First-principles data

At the vdW-DF-C09 level, Co2Pt3Pd2 in #12 (AFM, alternating (010) planes) shows a net magnetic moment μ of 0.0 μ_B/atom.
According to WC, Pd2MnGa in Fm-3m (at 10 GPa) has a net magnetic moment μ of 1.0 μ_B/atom.
At the HSEsol level, Rh3Co4Ru in #8 shows a net magnetic moment μ of 1.6 μ_B/atom.
At the DFT-r2SCAN level, MnFe3Sn4 in #146 shows a net magnetic moment μ of 1.1 μ_B/atom.
At the revTPSS level, Fe6GaGe in #187 shows a net magnetic moment μ of 1.7 μ_B/atom.
At the DFT-r2SCAN level, MnFePt2Ni4 in #25 shows a net magnetic moment μ of 1.3 μ_B/atom.
At the PBEsol+U level, Ni2VPO7 in #8 (spin spiral, turn angle 120°) shows a net magnetic moment μ of 0.0 μ_B/atom.
At the AM05+U level, perovskite KNiF3 in Pm-3m shows a net magnetic moment μ of 0.0 μ_B/atom.
According to DFT-HSE06, MnFeCoNi5 in #38 has a net magnetic moment μ of 1.6 μ_B/atom.
According to MS1, CoNi4Al5 in P3m1 (at 2 GPa) has a net magnetic moment μ of 0.2 μ_B/atom.
According to DFT-HSE06, PuF3 in P63/mmc has a net magnetic moment μ of 1.2 μ_B/atom.
According to PBEsol+U+SOC, TbAgS2 in #166 has a net magnetic moment μ of 1.5 μ_B/atom.
According to DFT-HSE06, RePt2SSe5 in #156 has a net magnetic moment μ of 0.3 μ_B/atom.
At the DFT-HSE06 level, CaMn2As2 in #129 (remark: not the ground state) shows a net magnetic moment μ of 1.8 μ_B/atom.
At the DFT-PBEsol level, Np2Ni2In in #127 (remark: not the ground state) shows a net magnetic moment μ of 1.4 μ_B/atom.
At the DFT-PBEsol level, Mo6Co7 in R-3m (at 1.5 GPa) shows a net magnetic moment μ of 0.1 μ_B/atom.
At the DFT-HSE06 level, CrGeF4 in C2/c (remark: not the ground state) shows a net magnetic moment μ of 0.7 μ_B/atom.
At the DFT-r2SCAN level, MnFe5CoGe in P2/m shows a net magnetic moment μ of 2.2 μ_B/atom.
At the HSEsol level, Cu3Co4Ru in #8 (using the Rh3Co4Ru cell parameters) shows a net magnetic moment μ of 1.2 μ_B/atom.
At the GAM level, Co5Pd2 in Immm (spins alternating (110) planes) shows a net magnetic moment μ of 0.0 μ_B/atom.
According to DFT-r2SCAN, MnPd2 in #69 has a net magnetic moment μ of 0.0 μ_B/atom.
According to DFT-r2SCAN, Co4Ni in Immm has a net magnetic moment μ of 1.6 μ_B/atom.
According to r²SCAN+rVV10, Fe5Si in #164 ((0001) in-plane biaxial strain of -1%) has a net magnetic moment μ of 2.0 μ_B/atom.
At the PBEsol+U level, MnSO4 in Cmcm (-2.4% biaxial strain in the (001) plane) shows a net magnetic moment μ of 0.8 μ_B/atom.